Calculated properties

r²SCAN run on LuY3Ti4O14 (space group R-3m) finished: magnetization M = 0.0 μB/atom
r²SCAN run on GdSn22SbO48 (space group #8) finished: elastic shear modulus = 95 GPa, tensile modulus = 247 GPa
r²SCAN run on NaPd6O8 (space group #200) finished: magnetization M = 0.0 μB/atom
r2SCAN+rVV10 run on Rb2SnTe3 (space group #12) finished: heat of formation = -0.8 eV per atom
r2SCAN+rVV10 run on GeSi3 (space group I-42d) finished: calculated band gap Eg = 0.7 eV
a learned potential, harmonic, on a structure that the potential relaxed and DFT didn't run on Ag47InS24 (space group #38) finished: frequency of the softest zone-centre optic mode with a machine-learning interatomic potential (negative when imaginary) = -12 cm^-1, highest Γ-point phonon frequency without LO-TO splitting (machine-learning potential) = 328 cm^-1, phonon ω_min over cell-doubling q (ML potential, < 0 if imaginary) = -17 cm^-1, largest imaginary phonon frequency from a machine-learning potential (given as negative, 0 if none) = -17 cm^-1, phonon ω_max (MLIP) = 329 cm^-1
r2SCAN, against HSE06's band edges run on wurtzite BeTe (space group P63mc), interstitial H finished: EC − ED = 2.22 eV, acceptor ionization energy = 0.69 eV, distance of the deepest charge transition level from the closer band edge = 0.69 eV, ΔE_form(H_i, q = +1) at the VBM = 1.69 eV
BEEF-vdW, on RPBE's structures run on MgTi2B6 (space group C2/m), (001) surface, slab: large finished: E_ads(Cl) from BEEF-vdW = -2.30 eV, ΔE_OH* (BEEF-vdW) = -2.22 eV, ΔE_Cl* − ΔE_OH* (BEEF-vdW) = -0.08 eV
r²SCAN run on Ba2HfZrO6 (space group #225) finished: elastic shear modulus = 105 GPa, tensile modulus = 260 GPa
r2SCANh run on TlAgZn14S16 (space group Imm2) finished: volumetric mass density = 4.46 g/cm3
optB86b-vdW run on Sr2Y2As3 (space group R-3m) finished: V/N = 31 Å^3/atom
r²SCAN run on Ca16Bi12Sc15NbS20 (space group #160), (01-18) face finished: r2SCAN-calculated energy of nondissociative adsorption of H2 = -0.32 eV
r²SCAN run on Ho2ScHfB8 (space group P6/mmm) finished: elastic shear modulus = 197 GPa, tensile modulus = 443 GPa
r2SCAN+D4 run on Zn2FeRu(P2O7)2 (space group #2) finished: elastic shear modulus = 56 GPa, tensile modulus = 148 GPa
GGA-PBEsol run on Ti2ZnAl (space group #123), (1 1 0) face finished: electron work function = 4.0 eV
r²SCAN run on Ca4Ta2O9 (space group P3c1) finished: elastic shear modulus = 66 GPa, tensile modulus = 171 GPa